aminated monoclinic HfO2(001), with 3.8 bridging NH2 and 3.8 bridging OH per nm², band of the rock of CH3 bonded to Si (the 3rd highest in wavenumber of 3 such; one mode per cell) at the reacting site after the step N-H* + SiMe3(NMe2) → N-SiMe3* + HNMe2, 1.1 nm² cell
functional: r2SCAN+rVV10
remark: such values missed their lab check in r2SCAN+rVV10; the product may have lower forms
harmonic wavenumber: 664 cm^-1
vibrational wavenumber in the harmonic approximation with hydrogen exchanged for deuterium: 499 cm^-1

InGaZnO₄ (amorphous, surface OH: 6.9 nm⁻²), band of the bend of OH bonded to two Zn (the lower in wavenumber of 2 such; one mode per cell) at the reacting site before the step O-H* + Si(OEt)4 → O-Si(OEt)3* + EtOH, simulation cell of 1.2 nm²
functional: rev-vdW-DF2
remark: such values missed their lab check in r2SCAN+rVV10; one small patch, and a learned potential made the glass; less sure, as it couples to atoms that were held
harmonic wavenumber: 562 cm^-1

hydroxylated (101) face of α-cristobalite SiO₂ with 4.9 OH nm⁻² present as single silanols, band of the O-H stretch of hydrogen-bonded OH bonded to Si (one mode per cell) at the reacting site before the step O-Ru(C5H5)* + H2O + H2O → O-Ru(OH)* + CpH + H2O (earlier: RuCp2 binds at O-H and loses Cp as CpH), simulation cell of 1.6 nm²
functional: rev-vdW-DF2
remark: such values missed their lab check in r2SCAN+rVV10
harmonic wavenumber: 3370 cm^-1

(001) face of silicon (2×1 structure, rest of the surface covered with H), band of the rock of CH3 bonded to Si (2 modes per cell) at the reacting site after the step SiH3CH3(g) → SiH3* + CH3* (at the two atoms of one dimer (bare Si and bare Si)), simulation cell of 2.4 nm²
functional: r2SCAN+rVV10
remark: the product may have lower forms
harmonic vibrational frequency (intensity-weighted average): 781 cm^-1
vibrational wavenumber in the harmonic approximation with hydrogen exchanged for deuterium: 604 cm^-1

monoclinic ZrO₂, complex formed by a hafnium dopant on a zirconium site and a silicon dopant on a zirconium site, charge 0, C1 symmetry, local vibrational mode: the 3rd highest of 3
functional: RPBE at r2SCAN's lattice
remark: its lab check passed, but had no case like this; the structure may be metastable in r2SCAN; may lie within the host's longitudinal optical band
harmonic wavenumber: 799 cm^-1

Ru(0001), with a quarter layer of O in hcp hollows (2×2), band of the C-C stretch of CH bonded to two C and Pt (mixed with the bend of CH bonded to two C and Pt; C-C stretch of CH3 bonded to C; the highest in wavenumber of 3 such; one mode per cell) at the reacting site after the step Pt(MeCp)Me3 → Pt(MeCp)Me2* + Me*, 1.0 nm² cell
functional: r2SCAN+rVV10
remark: such values missed their lab check in r2SCAN+rVV10; the product may have lower forms
harmonic wavenumber: 1505 cm^-1
vibrational wavenumber in the harmonic approximation with hydrogen exchanged for deuterium: 1465 cm^-1

hydroxylated α-Al2O3(0001), with 15.3 bridging OH per nm², band of the Al-O stretch of OH bonded to two Al (2 modes per cell) at the reacting site after the step O-SiMe3* + ZnEt2 → O-ZnEt* + SiMe3Et (earlier: SiMe3(NMe2) binds at O-H and loses NMe2 as HNMe2), 1.4 nm² cell
functional: PBEsol
remark: such values missed their lab check in r2SCAN+rVV10; another conformer than in r2SCAN+rVV10; the product may have lower forms; less sure, as it couples to atoms that were held
harmonic vibrational frequency (intensity-weighted average): 642 cm^-1

wurtzite GaN, complex formed by a beryllium dopant on a gallium site and a fluorine dopant on a nitrogen site, charge +1, Cs symmetry, local vibrational mode: the 3rd highest of 5, in a phonon gap
functional: RPBE at r2SCAN's lattice
remark: its lab check passed, but had no case like this
harmonic wavenumber: 456 cm^-1